DFT results

At the DFT-r2SCAN level, Y2Ni4Ga3 (space group Cmce) shows a magnetic moment of 0.00 Bohr magnetons per atom.
At the DFT-r2SCAN level, trigonal Ru<sub>7</sub>Cu (space group No. 164) shows a magnetic moment of 0.00 Bohr magnetons per atom.